transition-state theory on r²SCAN+rVV10 predicts that the reaction [C2H5O]* + Hf(NMe2)4 → NMe2* + [C2H5O]Hf(NMe2)3 (Hf(NMe2)4 = tetrakis(dimethylamido)hafnium) at a full inhibitor layer of ethanol (bound by EtOH + OH* → C2H5O* + H2O; 5.4 per nm²) on OH-terminated amorphous Al2O3 (7.2 OH nm⁻²) (1.11 nm² supercell, gas pressure 10 Pa) (remark: not checked against measurements; in the adsorbed product the ligand only bridges to the surface; one patch of a glass that a learned potential made; the separated products may be too high; the slab has a lower form; with estimated vibrations) has an Ea,des of the gaseous product at 250 °C (Arrhenius) of 1.04 eV, a lg(A/s⁻¹), desorption of the gaseous product, T = 250 °C of 21.4 and a log10 of the first-order rate constant for desorption of the gaseous product in s⁻¹ at 250 °C of 11.4.
scalar-relativistic ωB97M-V predicts that the isolated neutral P–K diatomic system (lowest state found, referenced to the free atoms) (remark: not checked against measurements) has a pair potential V(r) at r = 0.45 Å of 924.6 eV, a pair potential V(r) at r = 0.5 Å of 691.8 eV, a pair potential V(r) at r = 0.6 Å of 418.6 eV, a pair potential V(r) at r = 0.7 Å of 275.5 eV, a pair potential V(r) at r = 0.8 Å of 188.9 eV and a pair potential V(r) at r = 0.9 Å of 127.8 eV.
RPBE//rev-vdW-DF2 gives the surface reaction CHCCHCHC_ads → CCHCHC_ads + CH_ads over W(110) (remark: not checked against measurements) a ΔE of reaction with adsorbates at infinite separation of -0.42 eV.
ωB97M-V/SMD//B3LYP-D4 gives the reaction of the SiO2 model cluster Si(OH)F2-OSiH3 with HF2⁻ and NH4⁺ in water that breaks the Si–O bond (associative mechanism, 3 additional explicit waters, preformed etchant complex at 1 mol/L) (remark: this method missed its lab check) a Gibbs energy change ΔG for forming the prereaction complex from the separated reactants at 25 °C of 20.4 kJ mol⁻¹, a ΔG‡(TS1) vs. separated reactants (Si–F formation, 25 °C) of 22.4 kJ mol⁻¹, a Gibbs free energy of the first intermediate (adduct) relative to the separated reactants at 25 °C of -6.1 kJ mol⁻¹, a Gibbs free energy change from the free reactants to the second transition state (formation of the Si–F bond and 3 hydrogen transfers) at 25 °C of 32.0 kJ mol⁻¹, a Gibbs energy ΔG of the 2nd intermediate (addition complex) relative to the infinitely separated reactants at 25 °C of -23.2 kJ mol⁻¹ and a ΔG(INT3, adduct) vs. separated reactants at 25 °C of 11.2 kJ mol⁻¹.
DFT-HSE06 gives interstitial N in diamond cubic Si (Fd-3m) (charge 0, spin 1/2, about Cs symmetry, nucleus: Si with 1 N at 1.78 Å and 4 Si at 2.33 to 2.65 Å, 2.65 Å from the atom with the most spin) a ∫(ρ↑ − ρ↓) dV over the atom's Voronoi cell of 0.026 electrons, a PAW-sphere s spin population of the atom of 0.002 electrons, a Np↑ − Np↓ in the atom's PAW sphere of -0.003 electrons and an atomic d spin population ρd (PAW sphere) of 0.007 electrons.
r²SCAN with semicore states gives an In atom (bonded to 5 O at 2.05 to 2.33 Å) in InGaZnO4 (amorphous, quench rate = 3 K/ps) (quenched sample no. 2, free of defects) (remark: such values missed their lab check, which had only other elements; a learned potential made the glass) a ¹¹⁵In nuclear quadrupole coupling constant (C_Q) of -192 MHz.
r²SCAN+rVV10 predicts that wurtzite Al0.75Sc0.25N co-doped with Ca (8.33% of cation sites) and Ti (8.33% of cation sites) (fully relaxed, single Al28Sc12Ti4Ca4N48 SQS) (remark: this method missed its lab check) has an electromechanical coupling coefficient k_t² of 18.1 %.
DFT-r2SCAN predicts that an In atom (bonded to 5 O; 3.12 Å from the defect) at interstitial H (charge -1; as H on metal; nearest metals In at 2.0 Å, In at 2.0 Å, In at 2.7 Å, In at 3.1 Å and In at 3.2 Å) in In-Zn-O in the amorphous phase (In:Zn at. ratio 5:1) (remark: not checked against measurements; a learned potential made the glass; usually not the lowest form at this charge; includes a lasting rearrangement of the glass; without the cell's charged background, about 0.2 eV higher per unit of positive charge; with the core hole its sign may differ) has an initial-state In 1s binding energy relative to the average for indium in the defect-free film of 0.05 eV and a ΔEB(In 1s, initial state) with respect to the same site in the defect-free cell of 0.08 eV.
CCSD(T)//PBE0-D3(BJ) gives the gas-phase reaction Mo(C6H6)(CO)3 → Mo(C6H6)(CO)2 + CO an enthalpy of bond dissociation at 298 K of 209.3 kJ mol⁻¹.
scalar-relativistic ωB97M-V gives an isolated pair of neutral P and In atoms (lowest electronic state found, relative to the separate atoms) (remark: not checked against measurements) a pair potential V(r) at r = 2 Å of -0.230 eV and a pair potential V(r) at r = 2.2 Å of -1.402 eV.
r²SCAN on r²SCAN+rVV10 geometries predicts that a Si atom (in C3H9Si; bonded to 3 C, and to Ru of the surface) of the adsorbed product of the step SiMe3(NMe2) → SiMe3* + NMe2* on uncovered (0001) face of ruthenium (0.99 nm⁻² coverage) (remark: the product may have lower forms) has a Q_Bader of Si (ground state) of 2.22 e, an atoms-in-molecules (AIM) charge on Si with the core vacancy present and its charge counted of 1.28 e and a core-hole-induced increase in the adsorbate's Bader electron count (overestimates CT) of 0.97.
DFT (LDA) predicts that w-AlN:Ga with Ga at 83.3% of cation sites (fully relaxed, single Ga40Al8N48 SQS, single domain) (remark: the same calculation in r2SCAN+rVV10 missed its lab check) has a 33 component of the piezoelectric strain tensor d of 3.0 pm/V, a 31 component of the piezoelectric strain tensor d of -1.6 pm/V, a 15 component of the piezoelectric strain tensor d of -3.5 pm/V and a thin-film piezoelectric coefficient d33,f along c, substrate-clamped of 2.22 pm/V.